Simulation summary

* Rh₂LaGe₂ (I4/mmm), cell and coordinates from the r²SCAN meta-GGA: DFT (PBEsol) product of bulk resistivity and electron mean free path for current along a, with constant mean free path 22.2 ×10⁻¹⁶ Ω m², c-axis ρ₀λ figure of merit in the constant-mean-free-path approximation 10.5 ×10⁻¹⁶ Ω m², constant-mean-free-path ρλ (harmonic mean over the three principal axes) 16.2 ×10⁻¹⁶ Ω m²